formula	symmetry	functional	remark	result
Rb4OF2	Cmmm, #65	r²SCAN	-	ΔEf -2.05 eV atom⁻¹
Ni3In2Sb	P-6m2, #187	r²SCAN	-	ΔEf -0.24 eV atom⁻¹
KLuF4	Pmma, #51	r²SCAN	-	ΔEf -3.92 eV atom⁻¹
Al3BC3	P63cm, #185	r²SCAN	-	ΔEf -0.21 eV atom⁻¹
GeSbTe2I	P-3m1, #164	r²SCAN+D4	-	atomic volume 33.0 Å³/atom
Pr3NbSb5	P63/mcm	r²SCAN+rVV10	-	maximum plasma energy ħω_p 3.97 eV; ratio of the largest to the intermediate principal plasma frequency 1.8
NaBiF4	I41/a, #88	r²SCAN	-	magnetic moment 0.00 μB/atom
Y2MoO6	I41/acd	r²SCAN	-	conduction-band effective mass 4.27 mₑ
AcIrB	Cmce, #64	r²SCAN	-	atomic volume 20.5 Å³/atom
Mg2ZnP2	P3m1	r²SCAN	-	calculated EP at the smallest direct gap 1.97 eV
ordered Cd0.75Zn0.25GeO3	I41/a, #88	r²SCAN	or more	hole effective mass in the heaviest direction 50 mₑ
Sn2F	P-3m1, #164	r²SCAN+rVV10	-	calculated band gap Eg 0.00 eV